Calculated properties

With r²SCAN, we obtain for an O atom (bonded to 2 In and 2 Ga; to 1 In and 2 Ga without the defect; 2.88 Å from the defect) at an O vacancy (charge 0; the missing O was bonded to 2 In and 1 Ga; nearest metals In at 1.0 Å, In at 2.2 Å, Ga at 2.9 Å, Ga at 3.4 Å and Zn at 3.7 Å) in amorphous phase of InGaZnO4 (270 K/ps quench) (remark: not checked against measurements; a learned potential made the glass; the structure isn't a minimum in HSE06; with the core hole its sign may differ) an O 1s binding energy shift in the initial-state approximation, relative to the O mean in the pristine film of 0.23 eV and a ΔEB(O 1s, initial state) with respect to the same site in the defect-free cell of 0.14 eV.

Calculations on an O atom (bonded to 2 Ga and 1 Zn; 2.93 Å from the defect) at interstitial H (charge -1; as H on metal; nearest metals Ga at 1.5 Å, Zn at 2.6 Å, Ga at 3.0 Å, Ga at 3.0 Å and Ga at 3.1 Å) in amorphous In-Ga-Zn oxide (In:Ga:Zn = 1:3:2) with r²SCAN (remark: not checked against measurements; a learned potential made the glass; usually not the lowest form at this charge; without the cell's charged background, about 0.2 eV higher per unit of positive charge; with the core hole its sign may differ) yield an O 1s binding energy shift in the initial-state approximation, relative to the O mean in the pristine film of 0.07 eV and a ΔEB(O 1s, initial state) with respect to the same site in the defect-free cell of -0.01 eV.